Calculated properties

At the DFT-r2SCAN level, tetragonal titanium silver carbide (TiAg2C) (space group #139) shows an enthalpy of formation of -0.4 eV/atom.
At the DFT-r2SCAN level, MgTaVCoIr2Sb3 (space group Cm) shows a net magnetization of 0.0 μB per atom.
According to rev-vdW-DF2, trigonal TlPb2BiAsF5 (space group #156) has an enthalpy of formation of -1.8 eV/atom.
According to DFT-r2SCAN, orthorhombic scandium hafnium titanium nitride (ScHfTiN3) (space group #44) has a net magnetization of 0.0 μB per atom.
According to DFT-PBEsol, La3GaO6 (space group R-3) has an enthalpy of formation of -3.0 eV/atom.
At the DFT-r2SCAN level, a (2-1-11) slab of trigonal Ag-Al compound Ag2Al7 (space group #162) shows a γ_surf of 0.8 J/m^2.
According to DFT-r2SCAN, Ca3ScGe4 (space group Pmm2) has an enthalpy of formation of -0.7 eV/atom.
At the DFT-r2SCAN level, hexagonal Ti-Cu-Bi compound Ti5CuBi3 (space group #193) shows a ρ_calc of 9.18 g/cm^3, a formation energy with respect to competing phases of 16 meV/atom, a cohesive energy E_c of 4.01 eV/atom and a total density of states (TDOS) at E_F of 0.55 per eV per atom.